Calculated properties

With DFT-r2SCAN, we obtain for the (101) surface of ScNiGe in Pnma (no spin) a specific surface energy of 1.42 J m-2.
Calculations on the (210) surface of ZrNbN2 in P4/mmm with DFT-r2SCAN yield a specific surface energy of 1.79 J m-2.
Calculations on NaIrSe2(10-11) in P-3m1 with r²SCAN+rVV10 yield a specific surface energy of 0.93 J m-2.
Calculations on K2CuCl5(1 0 3) in I4mm with r²SCAN+rVV10 yield a specific surface energy of 0.24 J m-2.
With DFT-r2SCAN, we obtain for ScRh3Ga2(1 3 1) in Cmmm a specific surface energy of 1.60 J m-2.
Calculations on the (100) surface of La4Pb3 in I-43d with DFT-r2SCAN yield a specific surface energy of 0.87 J m-2.
With r²SCAN+rVV10, we obtain for TiNbMo(0 0 1) in Fmm2 a specific surface energy of 2.41 J m-2.
Calculations on Nb6Cr7(01-12) in R-3m with DFT-r2SCAN yield a specific surface energy of 2.57 J m-2.
Calculations on GeC6P2H18Cl4(1 1 1) in P21/c with r²SCAN+rVV10 yield a specific surface energy of 0.16 J m-2.
Calculations on the (10-14) surface of Y4Ti3SnO14 in R-3m with DFT-r2SCAN yield a specific surface energy of 1.34 J m-2.
With r²SCAN+U+rVV10, we obtain for Fe2WO6(2 0 1) in P42/mnm a specific surface energy of 1.26 J m-2.
Calculations on the (010) surface of Sc3MgIn in Cmcm with r²SCAN+rVV10 yield a specific surface energy of 1.29 J m-2.